Calculated properties

At the ωB97X-D3(BJ) level, gaseous CH2(SiCl3)2 (name: bis(trichlorosilyl)methane) shows a zero-point energy of 1.084 eV.
At the ωB97X-D3(BJ) level, gaseous HOI⁻ (doublet, anion of: hypoiodous acid) shows a zero-point energy of 0.290 eV.
According to ωB97X-D3(BJ), gaseous 1,2,4,5-C6H2F4 (name: 1,2,4,5-tetrafluorobenzene) has a zero-point energy of 1.870 eV.
At the ωB97X-D3(BJ) level, gaseous RhI(CO)2⁻ (doublet, anion of: dicarbonyliodorhodium) shows a zero-point energy of 0.425 eV, a lowest harmonic wavenumber of 22 cm-1 and a highest harmonic wavenumber of 2044 cm-1.
According to ωB97X-D3(BJ), gaseous AlBr3 (name: aluminium tribromide) has a zero-point energy of 0.102 eV.
According to ωB97X-D3(BJ), gaseous PCl4⁻ (singlet, anion of: phosphorus tetrachloride) has a zero-point energy of 0.147 eV, a lowest harmonic wavenumber of 110 cm-1 and a highest harmonic wavenumber of 513 cm-1.
At the ωB97X-D3(BJ) level, gaseous Rh(SiH3)⁻ (doublet, anion of: (silyl)rhodium) shows a zero-point energy of 0.629 eV, a lowest harmonic wavenumber of 370 cm-1 and a highest harmonic wavenumber of 2038 cm-1.
At the ωB97X-D3(BJ) level, gaseous Ta(NtBu)(NEtMe)3 (name: (tert-butylimido)tris(ethylmethylamido)tantalum (TBTEMT)) shows a zero-point energy of 12.522 eV.
At the ωB97X-D3(BJ) level, gaseous AsH(vinyl)⁺ (singlet, cation of: hydrido(vinyl)arsenic) shows a zero-point energy of 1.364 eV, a lowest harmonic wavenumber of 213 cm-1 and a highest harmonic wavenumber of 3250 cm-1.
According to ωB97X-D3(BJ), gaseous Zn(CH2tBu)Cl⁺ (doublet, cation of: chloro(neopentyl)zinc) has a zero-point energy of 4.043 eV.
At the ωB97X-D3(BJ) level, gaseous BBrI (name: bromoiodoboron) shows a zero-point energy of 0.093 eV.
At the ωB97X-D3(BJ) level, gaseous SiF(NMe2)⁺ (doublet, cation of: (dimethylamido)fluorosilicon) shows a zero-point energy of 2.361 eV.
At the ωB97X-D3(BJ) level, gaseous Ru(O)H2⁻ (doublet, anion of: dihydridooxoruthenium) shows a zero-point energy of 0.385 eV.
At the ωB97X-D3(BJ) level, gaseous Ti(SiMe3)Cl3 (name: trichloro(trimethylsilyl)titanium) shows a zero-point energy of 3.172 eV.
According to ωB97X-D3(BJ), gaseous TiCl(OH)2 (name: chlorodihydroxotitanium) has a zero-point energy of 0.712 eV, a lowest harmonic wavenumber of 102 cm-1 and a highest harmonic wavenumber of 3998 cm-1.
At the ωB97X-D3(BJ) level, gaseous ReCl (name: rhenium monochloride) (remark: a ground state's spin is unsure) shows a zero-point energy of 0.026 eV and a harmonic wavenumber of 420 cm-1.
At the ωB97X-D3(BJ) level, gaseous SiH3(OPh)⁺ (doublet, cation of: (phenoxy)silane) shows a zero-point energy of 3.291 eV.
According to ωB97X-D3(BJ), gaseous WF4(NH2)⁺ (singlet, cation of: amidotetrafluorotungsten) has a zero-point energy of 0.994 eV, a lowest harmonic wavenumber of 126 cm-1 and a highest harmonic wavenumber of 3610 cm-1.
According to ωB97X-D3(BJ), gaseous ScF⁺ (doublet, cation of: scandium monofluoride) has a zero-point energy of 0.047 eV and a harmonic wavenumber of 758 cm-1.
According to ωB97X-D3(BJ), gaseous Cu(NMe2)2⁻ (singlet, anion of: bis(dimethylamido)copper) has a zero-point energy of 4.335 eV.
According to ωB97X-D3(BJ), gaseous GaF3(SMe2) (name: (dimethyl sulfide)trifluorogallium) has a zero-point energy of 2.310 eV.
According to ωB97X-D3(BJ), gaseous HfCl3⁻ (singlet, anion of: hafnium trichloride) has a zero-point energy of 0.072 eV.
According to ωB97X-D3(BJ), gaseous PtBr(CO)2⁻ (singlet, anion of: bromodicarbonylplatinum) has a zero-point energy of 0.443 eV, a lowest harmonic wavenumber of 47 cm-1 and a highest harmonic wavenumber of 2078 cm-1.
At the ωB97X-D3(BJ) level, gaseous SnFI3 (name: fluorotriiodotin) shows a zero-point energy of 0.111 eV, a lowest harmonic wavenumber of 51 cm-1 and a highest harmonic wavenumber of 633 cm-1.
At the ωB97X-D3(BJ) level, gaseous tBuBr⁻ (doublet, in loosely held pieces, anion of: tert-butyl bromide) shows a zero-point energy of 3.211 eV.
At the ωB97X-D3(BJ) level, gaseous ScMe3⁺ (doublet, cation of: trimethylscandium) shows a zero-point energy of 2.707 eV.
According to ωB97X-D3(BJ), gaseous InCl2(StBu) (name: (tert-butanethiolato)dichloroindium) has a zero-point energy of 3.457 eV.
According to ωB97X-D3(BJ), gaseous NbO2(OH)⁻ (doublet, anion of: hydroxodioxoniobium) has a zero-point energy of 0.492 eV, a lowest harmonic wavenumber of 143 cm-1 and a highest harmonic wavenumber of 3937 cm-1.
At the ωB97X-D3(BJ) level, gaseous MoMeCl4⁻ (triplet, anion of: tetrachloro(methyl)molybdenum) shows a zero-point energy of 1.102 eV.
According to ωB97X-D3(BJ), gaseous SeOCl2 (name: dichlorooxoselenium) has a zero-point energy of 0.158 eV.
According to ωB97X-D3(BJ), gaseous GeF4(OH2)⁺ (doublet, in loosely held pieces, cation of: aquatetrafluorogermanium) (remark: DFT may falsely share the charge between the ion's pieces) has a zero-point energy of 0.803 eV, a lowest harmonic wavenumber of 29 cm-1 and a highest harmonic wavenumber of 3538 cm-1.
According to ωB97X-D3(BJ), gaseous TeO(OH)2⁻ (doublet, anion of: dihydroxooxotellurium) has a zero-point energy of 0.766 eV, a lowest harmonic wavenumber of 96 cm-1 and a highest harmonic wavenumber of 3851 cm-1.